Calculated properties

Calculations on the aluminum arsenide AlAs in F-43m (compression ∥ [110], all other σij = 0) with r²SCAN (remark: on a k-mesh that may miss the band edges) yield a computed band gap (at 0% compressive strain) of 1.81 eV, a computed band gap (at 0.8% compressive strain) of 1.74 eV, a computed band gap (at 2% compressive strain) of 1.63 eV, a computed band gap (at 4% compressive strain) of 1.42 eV, a computed band gap (at 6% compressive strain) of 1.19 eV and a computed band gap (at 8% compressive strain) of 0.93 eV.
With r²SCAN, we obtain for an ordered alloy with B on 1 of 2 Al sites in AlN in P63mc (wurtzite structure, neutral AlBN2 cell of symmetry Cm, B fills whole (0001) planes, in shear on (10-10) along [-12-10], other stresses relaxed) (remark: the cell distorts with no load, and only one orientation of that was followed; B has broken a bond, so the cell is no longer wurtzite; on a k-mesh that may miss the band edges) a computed band gap (from the highest filled to the lowest empty level, so zero if the guest adds carriers, at 0% shear strain) of 3.62 eV, a computed band gap (from the highest filled to the lowest empty level, so zero if the guest adds carriers, at 1.4% shear strain) of 3.57 eV, a computed band gap (from the highest filled to the lowest empty level, so zero if the guest adds carriers, at 3.5% shear strain) of 3.44 eV, a computed band gap (from the highest filled to the lowest empty level, so zero if the guest adds carriers, at 7% shear strain) of 3.17 eV, a computed band gap (from the highest filled to the lowest empty level, so zero if the guest adds carriers, at 10.5% shear strain) of 2.91 eV and a computed band gap (from the highest filled to the lowest empty level, so zero if the guest adds carriers, at 12.2% shear strain) of 2.79 eV.